Computed values

When the (0 0 1) RuCu2Ga7 surface (space group P4/mnc) is calculated with DFT (r2SCAN), the E_surf is 1.12 J/m^2. When the (10-10) Li4MgAu surface (space group P3m1) is calculated with DFT (r2SCAN), the E_surf is 0.57 J/m^2.